Q: What does r2SCAN molecular dynamics give for the recoil ejection of SiH from the surface of Si(100)-(2×1), with one H on each dimer atom (kick along the outward normal to the group SiH as a whole, which has 3 Si-Si bonds to the surface and whose Si lies 1.39 Å below the highest atom, 1.18 nm² cell at 0 K) (remark: this method missed its lab check on differences between elements' cohesive energies)?
A: The threshold recoil energy Eth is 9.39 eV and the ratio of the threshold recoil energy Tth to the fixed-atom removal energy E_rem is 1.32.

Task: estimate the r2SCAN molecular dynamics result for the recoil ejection of O from the surface of O-modified TiN(100) (2.8 O nm⁻² added to the bare surface) (outermost O atom with 1 O-Ti bond to the surface, recoil along the outward surface normal, 0.71 nm² cell, 0 K) (remark: not checked against measurements).
Answer: threshold recoil energy Eth 7.93 eV and ratio of the threshold recoil energy Tth to the fixed-atom removal energy E_rem 1.11

Task: estimate the r2SCAN molecular dynamics result for the recoil ejection of H from the surface of α-quartz SiO2(0001) with 9.7 geminal silanols per nm² (outermost H atom with 1 H-O bond to the surface, recoil along the outward surface normal, 1.44 nm² cell, 0 K) (remark: not checked against measurements).
Answer: threshold recoil energy Eth 7.28 eV and ratio of the threshold recoil energy Tth to the fixed-atom removal energy E_rem 1.27

Task: estimate the r2SCAN molecular dynamics result for the recoil ejection of Cu from the surface of clean Cu(111) surface after addition of 1.5 F/nm² (kick along the outward normal to the Cu atom, which has 9 Cu-Cu and 1 Cu-F bonds to the surface and lies 1.40 Å below the highest atom, 0.66 nm² cell at 0 K) (remark: this method missed its lab check on differences between elements' cohesive energies; may be off, as the trajectory didn't conserve energy well; it probably has to squeeze past another atom).
Answer: threshold recoil energy Eth 5.69 eV and ratio of the threshold recoil energy Tth to the fixed-atom removal energy E_rem 1.24